Simulation summary

Q: What does DFT-PBEsol give for AlGaHgS<sub>3</sub>Se (space group P1)?
A: The mean electron mass is 0.19 m_e.